Formula & Symmetry & Theory & Volume [Å³/atom] \\
\hline
GaZrF7 & Cmme & DFT-r2SCAN & 12 \\
Ga$_{19}$BiAs$_{20}$ & I$\bar{4}$ & r2SCANh & 23 \\
InSbO$_2$F$_4$ & P2/c & r2SCAN+rVV10 & 13 \\
Ni$_3$Rh$_2$Pt$_4$Ag$_2$ & R$\bar{3}$m & DFT-r2SCAN & 14 \\